First-principles data

Pd₅Au [C2/m, no. 12] by mBEEF -> electronic density of states near the Fermi level (within about 0.2 eV) 1.673 states/eV per atom
Au₅Zn₂Al₂ [C2/m, no. 12] by HSE06 -> electronic density of states near the Fermi level (within about 0.2 eV) 0.216 states/eV per atom
Rh₅Zn₄Si [P4/mmm, no. 123], (101)-oriented surface, 5.8 Å film by r2SCAN -> electronic density of states near the Fermi level (within about 0.2 eV) 0.750 states/eV per atom
Au₂Ag₃, thin film exposing the (0001) face, about 12 Å thick ({111} on the underlying cubic axes) by TASK -> electronic density of states near the Fermi level (within about 0.2 eV) 0.245 states/eV per atom
Au₃In₃Sn₂, thin film exposing the (110) face, about 10 Å thick ({110} on the underlying tetragonal axes), with Sb for the outermost In by r2SCAN -> electronic density of states near the Fermi level (within about 0.2 eV) 0.377 states/eV per atom
HfZrCoNi [Amm2, no. 38] by vdW-DF2 -> electronic density of states near the Fermi level (within about 0.2 eV) 0.813 states/eV per atom, average Fermi velocity 3.032 10⁵ m/s
La₂Ni₃Ge [P6̄m2, no. 187], (112̄0)-oriented surface, 8.2 Å film by HSE06 -> electronic density of states near the Fermi level (within about 0.2 eV) 0.620 states/eV per atom
VPd3, (111) film, about 11 Å thick by optB88-vdW -> electronic density of states near the Fermi level (within about 0.2 eV) 1.093 states/eV per atom, spin polarization near the Fermi level 61.39 %, maximum atom-resolved spin moment 1.795 Bohr magnetons
Co2Pd2Ni5 [C2/m], (100) surface, 10.2 Å film by PBEsol -> electronic density of states near the Fermi level (within about 0.2 eV) 1.446 states/eV per atom, spin polarization near the Fermi level -77.79 %, maximum atom-resolved spin moment 2.092 Bohr magnetons
PdTi2Ge2 [P4/mbm], (100) surface, 12.8 Å film by LDA -> electronic density of states near the Fermi level (within about 0.2 eV) 0.913 states/eV per atom
MgNb₂Ir₃ [P4/mmm, no. 123] by PBEsol -> electronic density of states near the Fermi level (within about 0.2 eV) 0.785 states/eV per atom, G_Hill 91.97 GPa, Young's modulus E in the Hill approximation 240.5 GPa, elastic stiffness constant C11 325.2 GPa, elastic stiffness constant C12 151.3 GPa, elastic stiffness constant C13 162.0 GPa
Mg₃Ge₂ [P4₃2₁2, no. 96], (100)-oriented surface, 8.0 Å film by LDA -> electronic density of states near the Fermi level (within about 0.2 eV) 0.230 states/eV per atom